When NaBiZr2O6 (space group C2/m) is calculated with mBJ (remark: doubtful), the electron effective mass is 2.30 electron masses.
We ran LDA on CaV2O6 (space group C2/m) (-1% uniaxial strain along [010]) (remark: doubtful) and found that its electron effective mass is 4.75 electron masses.
When LuAsO3 (space group R3m) is calculated with PBEsol (remark: doubtful: two programs disagree under PBEsol), the electron effective mass is 0.90 electron masses.
When C16H10HgN4O2 (space group P-1) is calculated with HSE06+D3(BJ), the electron effective mass is 0.97 electron masses.